Relaxed structures from a DFT study of an O vacancy near the interface of amorphous La2O3 on amorphous SiO2

They can include metastable forms and reference structures, such as a clean host or a free molecule. Learned potentials proposed many of the starting structures, and made any amorphous part.

A periodic cell (La72O247Si70, charge -2), relaxed in HSE06:
389
Lattice="11 11 0 -11 11 0 0 0 26.0342" pbc="T T T"
O 1.361 5.432 0.009
Si 1.346 3.856 0.129
La -6.122 10.434 0.101
La 4.84 10.445 0.117
Si 1.354 14.875 0.063
O -5.327 8.099 0.239
O 5.651 8.101 0.264
O 0.978 8.167 0.347
O 0.967 19.161 0.339
O 7.371 10.8 0.544
La -9.687 11.841 0.49
La 1.276 11.873 0.5
O -3.624 10.798 0.59
La -2.319 2.993 0.782
O 9.943 11.395 0.806
La -2.292 14.009 0.821
O 0.09 14.232 0.832
O 0.092 3.225 0.926
O 2.707 3.285 0.882
O -1.058 11.367 0.881
O 2.695 14.325 0.861
La -0.681 6.458 0.989
La -0.68 17.448 0.966
O -7.994 10.474 1.104
O 2.959 10.504 1.134
La 2.808 17.971 1.431
La 2.803 7 1.464
O 6.13 14.246 1.53
O -4.886 14.252 1.55
O -2.23 4.935 2.211
O -2.195 15.926 2.26
La -3.791 8.906 2.42
La 7.196 8.973 2.444
O -5.63 10.537 2.435
O 5.352 10.588 2.422
O -1.546 19.222 2.538
O -1.546 8.166 2.575
O 0.899 17.157 2.634
O 0.873 6.194 2.689
O 8.58 12.996 2.816
La -4.518 16.296 2.801
La -4.55 5.249 2.851
O 4.11 5.646 2.918
O -9.718 11.837 2.924
O 1.24 11.964 2.943
O -2.37 13.03 2.864
O 4.068 16.617 2.939
La 10.045 11.002 3.267
La 2.785 3.738 3.389
O -8.109 8.288 3.354
O 2.994 8.323 3.365
La -0.964 11.028 3.371
La 6.345 12.502 3.438
La 2.636 14.746 3.388
La -7.862 10.579 3.497
La 3.064 10.639 3.508
La -4.575 12.437 3.457
O -4.64 7.421 3.997
O 6.432 7.447 3.976
O 4.076 13.189 4.04
La -1.319 3.835 4.2
O -3.142 10.19 4.223
O -6.837 13.151 4.154
O 7.875 10.256 4.289
La 0.024 18.495 4.292
La 0.022 7.518 4.363
La -1.529 14.815 4.389
O 6.942 14.944 4.56
O -4.06 15.06 4.561
O 0.449 9.784 4.835
O 1.029 3.541 4.856
La 4.06 7.084 4.949
O 0.893 14.587 4.947
O 0.243 20.749 4.903
O -0.9 1.599 4.978
La -7.032 7.085 4.963
O -1.05 12.553 5.176
O 3.582 4.827 5.576
O -0.901 5.619 5.633
O 3.515 15.837 5.616
O -4.488 12.43 5.747
O -1.076 16.778 5.662
O 6.223 12.326 5.799
La 1.186 1.394 5.861
La 1.089 12.444 5.943
O 1.822 7.286 6.042
La -3.64 8.594 5.994
La 7.455 8.563 6.019
O -8.09 10.65 6.008
O 1.743 18.302 6.037
O 2.949 10.815 6.061
La -5.673 14.392 6.154
La 5.303 14.443 6.184
La 8.478 12.018 6.438
La 1.43 5.039 6.714
O 5.28 8.258 6.703
O -5.823 8.161 6.827
La -2.529 12.042 6.82
La 1.408 16.089 6.774
La 1.438 9.331 7.085
La 1.102 20.314 7.098
O -1.833 7.961 7.239
O -1.668 19.159 7.441
O -2.284 3.074 7.543
O 7.388 10.313 7.522
La 4.925 10.662 7.465
O -2.304 14.313 7.544
O -0.283 10.97 7.625
O 1.518 2.745 7.721
O -3.656 10.181 7.675
La -6.27 10.405 7.717
O 10.582 11.283 7.655
La -2.157 5.666 7.848
O 1.365 13.808 7.812
La -2.151 16.837 7.828
O -4.761 4.903 8.05
O -4.867 16.043 8.1
O -5.974 13.024 8.246
O 4.917 13.044 8.242
O -0.074 5.174 8.57
O 3.172 9.53 8.645
O -0.101 16.367 8.623
O -8.335 9.799 8.674
O 2.883 5.366 8.836
O 2.893 16.399 8.834
La -6.152 6.718 9.023
La 4.799 6.76 9.018
La -0.465 2.743 9.129
La -1.663 9.507 9.058
La 9.16 9.782 9.169
La 7.001 13.914 9.213
La -4.043 14.128 9.241
La -0.514 14.042 9.301
La -7.829 13.925 9.352
La 3.112 13.97 9.382
O -5.917 9.104 9.778
O -2.231 12.532 9.864
O 8.854 12.28 9.989
O -2.402 4.324 10.103
O -2.413 15.621 10.146
La 1.157 5.994 10.404
O 0.359 8.904 10.364
La 1.164 17.181 10.482
O -0.02 19.504 10.501
O 1.152 3.641 10.699
La 2.529 9.81 10.815
O 1.126 14.771 10.784
La -8.068 9.795 10.888
O -8.31 12.207 10.896
O 2.494 12.222 10.85
O -5.042 6.474 11.132
O 3.189 7.321 11.051
O 5.996 6.566 11.203
O 3.116 18.291 11.173
O -2.489 9.965 11.305
La -4.519 8.763 11.54
O 8.449 9.865 11.509
O 6.497 13.382 11.524
O -4.466 13.536 11.538
O -6.858 14.832 11.518
O 4.125 14.76 11.515
La 6.457 8.833 11.793
La -2.943 5.424 11.941
La -2.499 12.169 12.073
La -3.026 16.376 12.131
La 8.535 12.209 12.188
O 4.838 10.467 12.329
O -5.98 10.557 12.372
Si -5.634 14.224 12.409
Si 5.37 14.151 12.383
La 2.018 2.583 12.534
La -0.812 8.734 12.495
O -0.264 6.298 12.637
La 1.985 13.604 12.563
La -0.739 19.763 12.633
O -0.305 17.285 12.69
La 4.215 6.147 12.755
La 4.268 17.083 12.782
O -0.012 12.477 12.934
O 0.018 1.49 12.959
O -9.461 9.683 13.034
O 1.477 9.582 13.069
O -2.156 3.434 13.197
O 1.962 5.035 13.214
O -2.181 14.404 13.217
O 5.972 15.409 13.173
O -5.053 15.481 13.227
O 4.602 13.019 13.329
O -6.367 13.08 13.35
O 1.955 16.028 13.286
O -2.813 7.638 13.357
O -2.854 18.614 13.372
Si 4.713 11.408 13.612
Si -6.198 11.472 13.651
Si 0.597 5.639 13.835
O -5.313 7.724 13.837
O -1.532 10.694 13.903
Si 0.578 16.62 13.875
O 5.671 7.682 13.966
O 9.526 10.724 14.001
Si -0.441 11.778 14.343
Si -0.384 0.827 14.392
O 3.291 11.146 14.356
O -7.627 11.157 14.363
Si -8.943 10.206 14.451
Si 1.997 10.157 14.463
Si 7.126 7.733 14.643
Si -3.882 7.766 14.568
O 6.048 11.241 14.565
Si -1.55 3.536 14.671
O -0.254 4.529 14.671
O -4.911 11.37 14.66
Si -1.563 14.486 14.691
O -0.275 15.494 14.695
O 0.976 6.807 14.952
O 0.95 17.815 14.975
O 0.838 11.104 15.129
O -10.081 11.164 15.146
O -1.047 2.083 15.238
O -1.075 13.025 15.229
O -8.519 8.919 15.36
O 2.484 8.91 15.395
O -3.678 9.149 15.411
O 3.543 17.397 15.447
O 3.54 6.376 15.455
O 7.366 9.128 15.453
O -2.715 4.11 15.672
O -3.596 6.604 15.679
O -2.724 15.066 15.697
O -3.528 17.571 15.726
Si 2.233 7.37 15.771
Si 2.231 18.386 15.761
Si -4.297 10.535 15.906
Si 6.679 10.514 15.876
O -5.331 15.777 16.228
O 5.655 15.777 16.202
Si -3.742 5.156 16.345
Si -3.728 16.122 16.387
Si 4.257 5.437 16.62
O 7.759 11.452 16.646
Si 4.251 16.444 16.608
O -3.174 11.401 16.695
O 5.446 10.24 16.891
O -5.523 10.266 16.934
O 3.143 4.317 16.988
O 3.129 15.33 16.969
O 2.098 7.343 17.389
O 2.105 18.369 17.38
O 1.003 2.884 17.738
O 0.993 13.895 17.742
O -3.366 5.185 17.943
O 4.495 6.426 17.881
O 4.493 17.424 17.874
Si -2.686 12.153 18.027
Si 8.28 12.177 17.988
O -3.357 16.153 17.983
O -1.108 1.354 18.07
O -1.079 12.34 18.113
Si 2.402 3.542 18.195
O -3.402 13.593 18.2
O 7.578 13.62 18.181
Si 2.399 14.55 18.18
Si 3.345 7.437 18.429
Si 5.197 9.887 18.437
Si 3.351 18.444 18.423
Si -5.794 9.895 18.469
O -7.064 8.921 18.558
O 3.927 8.918 18.556
O 3.424 13.388 18.622
Si -0.235 2.55 18.732
O -7.573 13.384 18.651
Si -0.218 13.547 18.764
O -1.208 3.841 18.878
Si -2.828 3.969 18.865
O -1.207 14.823 18.938
Si -2.827 14.936 18.908
O 6.538 9.172 19.045
O -4.465 9.175 19.095
O 4.854 11.245 19.248
O -6.157 11.239 19.296
O 7.874 11.357 19.308
O 1.977 4.536 19.411
O -3.104 11.353 19.355
O 1.979 15.543 19.398
Si -7.224 12.32 19.81
Si 3.791 12.323 19.776
O 2.874 6.94 19.863
O 2.876 17.943 19.855
Si -3.379 9.938 20.033
Si 7.62 9.937 19.987
O 0.355 2.164 20.2
O 9.065 9.234 20.22
O 0.396 13.161 20.221
O -1.944 9.22 20.271
O 2.462 11.547 20.269
O -8.565 11.56 20.292
O -3.311 4.094 20.401
O -3.339 15.048 20.436
Si 2.517 5.536 20.558
Si 2.513 16.54 20.55
O -6.593 13.179 21.029
O 4.434 13.187 20.985
O 3.853 4.829 21.113
Si -9.899 12.03 21.097
Si 1.137 12.004 21.092
O 3.838 15.826 21.118
O 0.318 8.197 21.235
O 0.088 10.793 21.177
O 0.329 19.217 21.21
O 0.061 21.811 21.185
Si -0.729 9.419 21.349
Si -0.737 20.424 21.32
O -4.149 10.194 21.419
O 6.85 10.163 21.378
O 1.483 16.946 21.74
O 1.495 5.937 21.757
Si -6.595 14.541 21.894
Si 4.429 14.538 21.868
Si -3.507 3.839 21.98
Si -3.531 14.804 22.017
O 2.851 8.115 22.241
O 2.856 19.11 22.239
Si 1.34 7.487 22.276
O 5.913 14.898 22.324
Si 1.337 18.497 22.259
O -5.109 14.868 22.375
O 1.673 12.537 22.524
O -9.38 12.588 22.526
O -2.988 13.349 22.515
O 8.028 13.381 22.474
O -1.462 20.422 22.747
O -2.809 5.007 22.825
O -1.434 9.448 22.789
O -2.833 15.98 22.85
Si -4.686 10.096 22.905
Si 6.304 10.111 22.866
O 4.753 9.703 23.03
O -6.237 9.685 23.07
O -7.494 14.338 23.222
O 3.565 14.292 23.211
Si 3.865 8.407 23.445
Si -7.132 8.38 23.451
O 6.378 11.571 23.544
O -4.609 11.537 23.628
O -3.822 9.009 23.72
O 7.158 9.039 23.713
O -6.118 7.185 23.807
O 4.873 7.214 23.818
O 0.848 7.769 23.78
Si -8.552 13.203 23.793
Si 2.49 13.174 23.783
O 0.832 18.769 23.76
Si -3.443 12.651 23.923
Si 7.549 12.669 23.868
Si -2.264 19.71 23.927
O -1.978 7.14 23.987
Si -2.241 8.71 23.952
O -2.024 18.137 23.972
Si -2.667 5.695 24.284
Si -2.703 16.695 24.296
O -2.2 11.867 24.625
O 8.779 11.865 24.565
O 1.36 2.997 24.711
O 1.398 14.002 24.66
O -7.954 8.695 24.819
O 3.049 8.745 24.814
O -10.049 10.323 24.768
O 0.925 10.334 24.785
O -7.647 12.324 24.793
O 3.372 12.309 24.814
O -4.025 13.718 24.943
O 6.964 13.726 24.9
O -4.117 6.004 24.968
Si 1.344 8.832 24.977
O -4.154 16.997 24.983
Si 1.343 19.815 24.966
O -1.789 4.928 25.345
Si -5.485 6.825 25.286
Si 5.486 6.836 25.3
O -1.848 9.303 25.396
O 9.16 9.31 25.356
O -1.821 15.948 25.369
La -6.148 14.478 25.779
La 4.849 14.469 25.775
Si -2.183 10.822 25.921
Si 8.808 10.829 25.867
O 4.522 5.76 26.008
O 1.353 16.45 25.968
O 4.56 16.752 26.01
